First-principles data

r²SCAN gives an In atom (bonded to 6 O; 2.69 Å from the defect) at interstitial H (charge -1; as H on metal; nearest metals In at 1.7 Å, In at 1.9 Å, In at 2.7 Å, In at 2.8 Å and In at 3.4 Å) in amorphous InZnO_x (In/Zn = 1/1) (remark: not checked against measurements; a learned potential made the glass; usually not the lowest form at this charge; without the cell's charged background, about 0.2 eV higher per unit of positive charge; with the core hole its sign may differ) an initial-state In 1s core-level shift (CLS) from the mean In binding energy in the defect-free film of -0.22 eV and an initial-state In 1s core-level binding energy shift relative to the same atom in the defect-free structure of 0.27 eV. r²SCAN predicts that an In atom (bonded to 5 O and 1 H; to 6 O without the defect; 2.25 Å from the defect) at an O vacancy holding two H (charge 0; as two H on metals; the missing O was bonded to 3 In and 1 Zn; nearest metals In at 2.0 Å, In at 2.2 Å, In at 2.3 Å, Zn at 3.1 Å and Ga at 3.6 Å) in amorphous In-Ga-Zn oxide (In:Ga:Zn = 2:1:1) (remark: not checked against measurements; a learned potential made the glass; with the core hole its sign may differ) has an initial-state In 1s core-level shift (CLS) from the mean In binding energy in the defect-free film of 0.07 eV and an initial-state In 1s core-level binding energy shift relative to the same atom in the defect-free structure of 0.36 eV. r²SCAN gives an In atom (with a share of the trapped electrons; neighbours O at 2.13, 2.15, 2.19, 2.22 and 2.46 Å; nearest metal Ga at 2.62 Å; 3.14 Å from the defect) at interstitial H (charge -1; as a hydroxyl; nearest metals Ga at 2.4 Å, Zn at 2.5 Å, In at 2.5 Å, Zn at 3.0 Å and In at 3.0 Å) in a-InGaZnO4 (low density, 4.75 g/cc) (remark: not checked against measurements; a learned potential made the glass; it may ionize in a larger cell; metals trap two of the electrons, and in HSE06 such forms are almost never as stable as charge +1; without the cell's charged background, about 0.2 eV higher per unit of positive charge; with the core hole its sign may differ) an initial-state In 1s core-level shift (CLS) from the mean In binding energy in the defect-free film of -0.33 eV and an initial-state In 1s core-level binding energy shift relative to the same atom in the defect-free structure of -0.45 eV. r²SCAN predicts that an In atom (bonded to 4 O; to 5 O without the defect; 2.42 Å from the defect) at an O vacancy (charge 0; the missing O was bonded to 3 In and 1 Ga; nearest metals Ga at 1.6 Å, In at 1.9 Å, In at 2.4 Å, In at 2.4 Å and Ga at 3.5 Å) in amorphous In-Ga-Zn oxide (In:Ga:Zn = 2:1:2) (remark: not checked against measurements; a learned potential made the glass; with the core hole its sign may differ) has an initial-state In 1s core-level shift (CLS) from the mean In binding energy in the defect-free film of 0.44 eV and an initial-state In 1s core-level binding energy shift relative to the same atom in the defect-free structure of 0.36 eV. r²SCAN gives an In atom (bonded to 5 O and 1 H; to 6 O without the defect; 1.94 Å from the defect) at an O vacancy holding two H (charge 0; as two H on metals; the missing O was bonded to 1 In and 2 Ga; nearest metals Ga at 1.9 Å, Ga at 2.0 Å, In at 2.3 Å, In at 3.2 Å and Ga at 3.2 Å) in amorphous In-Ga oxide (In:Ga = 3:1) (remark: not checked against measurements; a learned potential made the glass; with the core hole its sign may differ) an initial-state In 1s core-level shift (CLS) from the mean In binding energy in the defect-free film of -0.23 eV and an initial-state In 1s core-level binding energy shift relative to the same atom in the defect-free structure of 0.30 eV. r²SCAN predicts that an In atom (bonded to 4 O; 3.79 Å from the defect) at interstitial H (charge +1; as a hydroxyl; nearest metals In at 2.6 Å, In at 2.6 Å, In at 3.0 Å, Ga at 3.2 Å and In at 3.8 Å) in amorphous 3:1:1 indium-gallium-zinc oxide (remark: not checked against measurements; a learned potential made the glass; without the cell's charged background, about 0.2 eV higher per unit of positive charge; with the core hole its sign may differ) has an initial-state In 1s core-level shift (CLS) from the mean In binding energy in the defect-free film of -0.10 eV and an initial-state In 1s core-level binding energy shift relative to the same atom in the defect-free structure of 0.03 eV. r²SCAN predicts that an In atom (neighbours O at 2.08, 2.08, 2.16, 2.19 and 2.22 Å; nearest metal In at 3.07 Å) in amorphous 4:2:3 indium-gallium-zinc oxide (defect-free, quenched sample 1) (remark: not checked against measurements; a learned potential made the glass) has an initial-state In 1s core-level shift (CLS) from the mean In binding energy in the defect-free film of 0.22 eV. r²SCAN predicts that an In atom (with a share of the trapped electrons; neighbours O at 2.10, 2.12, 2.16 and 2.35 Å; nearest metal Ga at 2.74 Å; 1.77 Å from the defect) at an O vacancy holding one H (charge -1; as H on metal; the missing O was bonded to 1 In and 2 Ga; nearest metals Ga at 1.7 Å, In at 1.8 Å, Ga at 2.3 Å, Ga at 3.2 Å and Ga at 3.3 Å) in amorphous 1:4:1 indium-gallium-zinc oxide (remark: not checked against measurements; a learned potential made the glass; metals trap two of the electrons, and in HSE06 such forms are almost never as stable as charge +1; without the cell's charged background, about 0.2 eV higher per unit of positive charge; with the core hole its sign may differ) has an initial-state In 1s core-level shift (CLS) from the mean In binding energy in the defect-free film of 0.01 eV and an initial-state In 1s core-level binding energy shift relative to the same atom in the defect-free structure of 0.29 eV. r²SCAN predicts that an In atom (bonded to 5 O; 3.28 Å from the defect) at interstitial H (charge -1; as H on metal; nearest metals Zn at 1.7 Å, Ga at 1.7 Å, Zn at 2.9 Å, Zn at 3.0 Å and In at 3.3 Å) in amorphous In-Ga-Zn oxide (In:Ga:Zn = 1:1:2) (remark: not checked against measurements; a learned potential made the glass; usually not the lowest form at this charge; includes a lasting rearrangement of the glass; without the cell's charged background, about 0.2 eV higher per unit of positive charge; with the core hole its sign may differ) has an initial-state In 1s core-level shift (CLS) from the mean In binding energy in the defect-free film of -0.04 eV and an initial-state In 1s core-level binding energy shift relative to the same atom in the defect-free structure of -0.31 eV. r²SCAN gives an In atom (bonded to 6 O; 2.56 Å from the defect) at an O vacancy holding two H (charge +2; as one H on metal and a hydroxyl; the missing O was bonded to 2 In, 1 Ga and 1 Zn; nearest metals In at 2.1 Å, Zn at 2.2 Å, In at 2.2 Å, Ga at 2.4 Å and Ga at 3.7 Å) in amorphous 10:1:1 indium-gallium-zinc oxide (remark: not checked against measurements; a learned potential made the glass; without the cell's charged background, about 0.2 eV higher per unit of positive charge; with the core hole its sign may differ) an initial-state In 1s core-level shift (CLS) from the mean In binding energy in the defect-free film of 0.27 eV and an initial-state In 1s core-level binding energy shift relative to the same atom in the defect-free structure of 0.33 eV. r²SCAN predicts that an In atom (bonded to 5 O; 3.16 Å from the defect) at an O vacancy holding two H (charge 0; as two H on metals; the missing O was bonded to 4 In; nearest metals In at 2.1 Å, In at 2.4 Å, In at 2.7 Å, In at 2.8 Å and In at 3.5 Å) in amorphous-phase In2O3 (remark: not checked against measurements; a learned potential made the glass; includes a lasting rearrangement of the glass; with the core hole its sign may differ) has an initial-state In 1s core-level shift (CLS) from the mean In binding energy in the defect-free film of 0.19 eV and an initial-state In 1s core-level binding energy shift relative to the same atom in the defect-free structure of 0.17 eV. r²SCAN gives an In atom (bonded to 5 O; 2.62 Å from the defect) at an O vacancy holding two H (charge 0; as two H on metals; the missing O was bonded to 1 In and 2 Ga; nearest metals Ga at 1.9 Å, Ga at 2.0 Å, In at 2.2 Å, In at 3.5 Å and Ga at 3.7 Å) in amorphous InGaO_x (In/Ga = 1/1) (remark: not checked against measurements; a learned potential made the glass; with the core hole its sign may differ) an initial-state In 1s core-level shift (CLS) from the mean In binding energy in the defect-free film of 0.35 eV and an initial-state In 1s core-level binding energy shift relative to the same atom in the defect-free structure of 0.01 eV. r²SCAN gives an In atom (bonded to 5 O; to 6 O without the defect; 2.06 Å from the defect) at an O vacancy (charge +2; the missing O was bonded to 2 In, 1 Ga and 1 Zn; nearest metals In at 2.1 Å, In at 2.3 Å, Ga at 2.4 Å, Zn at 2.9 Å and Ga at 3.3 Å) in amorphous In-Ga-Zn oxide (In:Ga:Zn = 3:1:2) (remark: not checked against measurements; a learned potential made the glass; includes a lasting rearrangement of the glass; without the cell's charged background, about 0.2 eV higher per unit of positive charge; with the core hole its sign may differ) an initial-state In 1s core-level shift (CLS) from the mean In binding energy in the defect-free film of -0.15 eV and an initial-state In 1s core-level binding energy shift relative to the same atom in the defect-free structure of 0.09 eV. r²SCAN predicts that an In atom (bonded to 5 O; 2.04 Å from the defect) at an O vacancy holding one H (charge -1; as H on metal; the missing O was bonded to 1 In and 3 Zn; nearest metals Zn at 1.6 Å, Zn at 1.8 Å, In at 2.0 Å, Zn at 2.2 Å and Zn at 3.1 Å) in amorphous 5:1:6 indium-gallium-zinc oxide (remark: not checked against measurements; a learned potential made the glass; it may ionize in a larger cell; metals trap two of the electrons, and in HSE06 such forms are almost never as stable as charge +1; without the cell's charged background, about 0.2 eV higher per unit of positive charge; with the core hole its sign may differ) has an initial-state In 1s core-level shift (CLS) from the mean In binding energy in the defect-free film of 0.32 eV and an initial-state In 1s core-level binding energy shift relative to the same atom in the defect-free structure of 0.11 eV.